{"formula": "HfCu4Zn4", "sg": "I4/mmm", "xc": "r²SCAN", "ΔHf [eV atom⁻¹]": -0.08}
{"formula": "C₁₈H₂₄CuN₆O₆", "sg": "P-1", "xc": "r2SCAN+rVV10", "mean Bader charge on nitrogen atoms [e]": -1.33, "mean Bader charge on hydrogen atoms [e]": 0.23, "mean Bader charge on copper atoms [e]": 1.08, "mean Bader charge on carbon atoms [e]": 0.49, "mean Bader charge on oxygen atoms [e]": -1.27}